First-principles data

fluorite ZrO2; HSE06@PBE; theoretical VBM–CBM gap 5.33 eV; vs experiment: band gap = 5.8 eV (cubic fluorite, indirect)
hexagonal Gd2O3 in P-3m1; PBEsol; theoretical VBM–CBM gap 3.00 eV; vs experiment: Gd2O3 (cubic, Ia-3): band gap = 5.4 eV